Computed values

Zr(10-10)/LaBO₃(101) Schottky contact
functional: r²SCAN+rVV10 with HSE06 band edges
remark: this method failed a lab check: a barrier's change between two metals on one substrate
electron barrier: 1.75 eV
hole barrier: 4.99 eV

FePd(001)/InGaAs₂(001) [zincblende (100)] Schottky contact
functional: r²SCAN+rVV10 with HSE06 band edges
remark: this method failed a lab check: a barrier's change between two metals on one substrate
electron barrier: -0.285 eV
hole barrier: 0.844 eV

YZn(110)/KLaTe₂(10-14) Schottky contact
functional: r²SCAN+rVV10 with HSE06 band edges
remark: this method failed a lab check: a barrier's change between two metals on one substrate
electron barrier: 0.321 eV
hole barrier: 1.64 eV

Fe(111)/t-HfO₂(101) Schottky contact, coincidence cell 2
functional: r²SCAN+rVV10 with HSE06 band edges
remark: this method failed a lab check: a barrier's change between two metals on one substrate
electron barrier: 1.19 eV
hole barrier: 5.12 eV

monolayer ZrS₃/Cu(111)
functional: r²SCAN+rVV10 with HSE06 band edges
remark: the sheet didn't stay whole; this method failed a lab check: a barrier's change between two contacts, against spectra
electron barrier: 0.173 eV
hole barrier: 1.85 eV

Ag(100)/PbO(100) Schottky contact
functional: r²SCAN+rVV10 with HSE06 band edges
remark: this method failed a lab check: a barrier's change between two metals on one substrate
electron barrier: 0.798 eV
hole barrier: 2.10 eV
lab value: Ag on PbO: Schottky barrier for electrons 0.95 eV (300 K)

Co₂FeGa(110)/tetragonal BaTiO₃(110) Schottky contact
functional: r²SCAN+rVV10 with HSE06 band edges
remark: this method failed a lab check: a barrier's change between two metals on one substrate
electron barrier: 0.0921 eV
hole barrier: 3.19 eV

P4/mbm Mo3B2(100) on P63/mmc YCuO2(11-22)
functional: r²SCAN+rVV10 with HSE06 band edges
remark: this method failed a lab check: a barrier's change between two metals on one substrate
electron barrier: 1.86 eV
hole barrier: 2.06 eV

Ho/AlGaSb₂(110) contact
functional: r²SCAN with HSE06 band edges
remark: this method failed a lab check: a barrier's change between two contacts on one III–V crystal; this method failed a lab check: a barrier's change between two nitrides or other such compounds on Si or Ge; 4f levels left out
electron barrier: 0.255 eV
hole barrier: 0.593 eV

Au(100)/LuN(100) Schottky contact
functional: r²SCAN+rVV10 with HSE06 band edges
remark: this method failed a lab check: a barrier's change between two metals on one substrate
electron barrier: 0.485 eV
hole barrier: 0.579 eV

Mo₂N(101)/YOF(0001) Schottky contact
functional: r²SCAN+rVV10 with HSE06 band edges
remark: this method failed a lab check: a barrier's change between two metals on one substrate
electron barrier: 1.91 eV
hole barrier: 4.75 eV

Cr₃Si(110)/MoO₃(100) Schottky contact
functional: r²SCAN+rVV10 with HSE06 band edges
remark: this method failed a lab check: a barrier's change between two metals on one substrate
electron barrier: 0.180 eV
hole barrier: 3.02 eV

TiW(110) [bcc (110)]/HfSiO₄(101) Schottky contact
functional: r²SCAN+rVV10 with HSE06 band edges
remark: this method failed a lab check: a barrier's change between two metals on one substrate
electron barrier: 2.36 eV
hole barrier: 4.93 eV

Al(100)/Sb₂Se₃(100) Schottky contact
functional: r²SCAN+rVV10 with HSE06 band edges
remark: this method failed a lab check: a barrier's change between two metals on one substrate
electron barrier: 0.962 eV
hole barrier: 0.379 eV

FePd(100)/YAlO₃(001) Schottky contact
functional: r²SCAN+rVV10 with HSE06 band edges
remark: this method failed a lab check: a barrier's change between two metals on one substrate
electron barrier: 3.52 eV
hole barrier: 3.84 eV

Rh₂Si/InAlP₂(110) contact
functional: r²SCAN with HSE06 band edges
remark: this method failed a lab check: a barrier's change between two contacts on one III–V crystal; this method failed a lab check: a barrier's change between two nitrides or other such compounds on Si or Ge
electron barrier: 0.896 eV
hole barrier: 1.34 eV

Fm-3m Cu(111) on P-1 HfZrO4(110) [baddeleyite (110)], fit 4
functional: r²SCAN+rVV10 with HSE06 band edges
remark: this method failed a lab check: a barrier's change between two metals on one substrate
electron barrier: 1.92 eV
hole barrier: 3.45 eV

P4/mmm TaRu(101) on P63/mmc Sc2O2S(0001)
functional: r²SCAN+rVV10 with HSE06 band edges
remark: this method failed a lab check: a barrier's change between two metals on one substrate
electron barrier: 0.978 eV
hole barrier: 2.26 eV

TiN(100)/InTaO₄(110) Schottky contact
functional: r²SCAN+rVV10 with HSE06 band edges
remark: this method failed a lab check: a barrier's change between two metals on one substrate
electron barrier: 1.48 eV
hole barrier: 3.88 eV

Mo(110) on LiF(110) (rock salt structure)
functional: r²SCAN+rVV10 with HSE06 band edges
electron barrier: 5.15 eV

Ca(111)/cubic HfO₂(111) Schottky contact
functional: r²SCAN+rVV10 with HSE06 band edges
remark: this method failed a lab check: a barrier's change between two metals on one substrate
electron barrier: 0.682 eV
hole barrier: 4.75 eV

Ca(100)/InNbO₄(110) Schottky contact
functional: r²SCAN+rVV10 with HSE06 band edges
remark: this method failed a lab check: a barrier's change between two metals on one substrate
electron barrier: 0.404 eV
hole barrier: 4.47 eV

YB₁₂(100)/TlAlF₄(001) Schottky contact
functional: r²SCAN+rVV10 with HSE06 band edges
remark: this method failed a lab check: a barrier's change between two metals on one substrate
electron barrier: 1.53 eV
hole barrier: 3.74 eV

Pt(111)/CaWO₄(101) Schottky contact
functional: r²SCAN+rVV10 with HSE06 band edges
remark: this method failed a lab check: a barrier's change between two metals on one substrate
electron barrier: 2.63 eV
hole barrier: 2.95 eV

V on AlSb(001)
functional: r²SCAN with HSE06 band edges
remark: this method failed a lab check: a barrier's change between two contacts on one III–V crystal; this method failed a lab check: a barrier's change between two nitrides or other such compounds on Si or Ge
electron barrier: 1.00 eV
hole barrier: 0.571 eV

FeNi₃(100)/t-ZrO₂(100) Schottky contact, coincidence cell 3
functional: r²SCAN+rVV10 with HSE06 band edges
remark: this method failed a lab check: a barrier's change between two metals on one substrate
electron barrier: 1.74 eV
hole barrier: 3.95 eV

monolayer ZrSe₃/Cu(111)
functional: r²SCAN+rVV10 with HSE06 band edges
remark: the sheet didn't stay whole; this method failed a lab check: a barrier's change between two contacts, against spectra
electron barrier: 0.217 eV
hole barrier: 1.01 eV

monolayer antimonene/Bi(0001)
functional: r²SCAN+rVV10 with HSE06 band edges
remark: this method failed a lab check: a barrier's change between two contacts, against spectra
electron barrier: 0.537 eV
hole barrier: 0.933 eV

Ge₀.₉Zr₀.₁O₂/GaN interface
functional: r²SCAN with hybrid band edges
remark: a learned potential made the glass; this method failed a lab check: barrier for electrons
electron barrier: 1.38 eV

monolayer ZrSe₃/Cd(0001)
functional: r²SCAN+rVV10 with HSE06 band edges
remark: the sheet didn't stay whole; this method failed a lab check: a barrier's change between two contacts, against spectra
electron barrier: 0.666 eV
hole barrier: 0.558 eV

P6/mmm HfB2(10-11) on P63/mmc BaAgSb(10-10)
functional: r²SCAN+rVV10 with HSE06 band edges
remark: this method failed a lab check: a barrier's change between two metals on one substrate
electron barrier: 0.467 eV
hole barrier: -0.112 eV

NdGa₂(0001)/hexagonal CdSe(10-10) Schottky contact
functional: r²SCAN+rVV10 with HSE06 band edges
remark: this method failed a lab check: a barrier's change between two metals on one substrate; 4f levels left out
electron barrier: -0.392 eV
hole barrier: 1.85 eV